Crystal; Symmetry; Case; Theory; Result
Ca2PtRhSi2; P-4m2; 1 + 1 superlattice; SG4; DOS near E_F (about ±0.4 eV) 0.522 states/eV per atom
Ta4W2TiAl; P4/mmm; 2 + 2 superlattice; GGA-PBEsol; DOS near E_F (about ±0.4 eV) 0.945 states/eV per atom
ordered Ba0.5Sr0.5Sb2; Pm; superlattice, 1/1 stacking; PET-OMat-S (machine-learned potential); V/N 35 Å³/atom
NiPtSi; P4/nmm; -; DFT-LDA; V/N 12 Å³/atom
Pb3Se2I2; C2/m; -; r2SCAN meta-GGA; "D_calc 6.557 g/cm³; average nearest-neighbor distance 3.018 Å; cell parameter a 14.52 Å; b 4.412 Å; cell parameter along the c axis 8.273 Å; lattice parameter β (conventional cell) 99.09 degrees"
Ag2ScAlO4; P2/c; 2 + 2 superlattice; HSE06 hybrid DFT; "mean separation ⟨d⟩ between aluminum and its 6 closest neighbors 1.939 Å; mean separation ⟨d⟩ between scandium and its 6 closest neighbors 2.102 Å"
CuBSeS; P-4; superlattice, 2/2 stacking; HSE06 hybrid DFT; "D_calc 4.963 g/cm³; average nearest-neighbor distance 2.079 Å; cell parameter a 5.180 Å; cell parameter along the c axis 9.245 Å; mean separation ⟨d⟩ between selenium and its 2 closest neighbors 2.070 Å; mean separation ⟨d⟩ between sulfur and its 2 closest neighbors 1.945 Å"
ordered In2Te0.5S0.5; Amm2; -; r2SCAN meta-GGA; formation energy from the elements -0.3 eV per atom
LiSmTe2; R-3m; -; SevenNet-l3i5 (machine-learned potential); bulk modulus K 33 GPa
V4AlInC2; P-6m2; 1 + 1 superlattice; PET-MAD-S 1.6 (machine-learned potential); "shear modulus (VRH average) 107.6 GPa; Hill-averaged Young's modulus 259.3 GPa; frequency of the highest optical mode at Γ in the computed cell 677.6 cm⁻¹; Poisson's ratio (Voigt–Reuss–Hill average) 0.205; polycrystalline longitudinal sound velocity 6.898 km/s; transverse elastic wave velocity in the polycrystal 4.202 km/s"
TaNi3Al2; P4/mmm; -; PET-OMat-S (machine-learned potential); bulk modulus K 173 GPa
Mg3Cd3SeSTe4; Cm; superlattice, 2/2 stacking; PET-OMat-S (machine-learned potential); V/N 32 Å³/atom
W3Sn; Pm-3n; -; GGA-PBEsol; V/N 16 Å³/atom
Sc2Rh4Ni2BC; P4/mmm; superlattice, 2/2 stacking; OFR2; DOS near E_F (about ±0.4 eV) 0.445 states/eV per atom
HfTiWAl2Ga; P2/m; superlattice, 2/2 stacking; r2SCAN meta-GGA; V/N 17 Å³/atom
Ba2CuAgSb2; P-6m2; superlattice, 1/1 stacking; GGA-PBEsol; Debye characteristic temperature from elastic data 226.1 K